Computed values

At the SevenNet-0 (machine-learned potential) level, cubic IrSi (iridium monosilicide) [Pm-3m, cubic] (remark: without LO-TO splitting) shows a highest-frequency Γ mode without LO–TO splitting of 36 cm⁻¹.
According to PBE+D3(BJ), Bi2Sb2S3Te3 [Cm] has a volume of 29 Å3/atom.
According to HSE, monoclinic InGaAl2N4 [Cm, monoclinic] has a computed energy band gap of 3.0 eV.
At the GGA-PBE level, Cd2V2O7 [C2/m] shows a bulk modulus B0 of 82 GPa.
At the PW91 level, tetragonal Ba2NbTiO6 [P4/mmm, tetragonal] shows a density of states within about 0.2 eV of the Fermi energy of 0.203 states/eV per atom.
According to r2SCAN+D4, hexagonal InP (indium monophosphide) [P6_3mc, hexagonal] (at a pressure of 10 GPa) has a low-frequency dielectric constant of 11. In the lab, InP (cubic, F-43m) at ambient pressure shows a static permittivity of 12.6.
At the GGA-PBEsol level, trigonal Mg2CdHg3O6 [P3m1, trigonal] (remark: doubtful: it includes the strain energy of another functional's geometry) shows a formation enthalpy of -1.1 eV atom⁻¹.
According to r²SCAN, trigonal YScLa2O6 [P-3m1, trigonal] has a me* of 0.55 m₀.